First-principles data

compound & space group & functional & remark & formation energy referenced to the I213 phases of Cu₃Se₂Cl₂ and Cu₃S₂Cl₂ [meV atom⁻¹] \\
\hline
Cu₆Se₃SCl₄ & R3 & WC & doubtful: it includes the strain energy of another functional's geometry & -0.329 \\